Simulation summary

Q: What does PBEsol give for hexagonal lanthanum indate (No. 194) (-2% uniaxial strain along [11-20])?
A: The strain-induced change in total energy is 2.661 meV atom⁻¹ and the uniaxial stress (+ tensile, − compressive) is -2.752 GPa.

Task: estimate the PBEsol result for tetragonal ZnInAlS4 (No. 82) (+1.5% biaxial strain in the (100) plane).
Answer: strain-induced change in total energy 1.813 meV atom⁻¹ and mean in-plane stress σ_∥ (positive = tensile) 0.857 GPa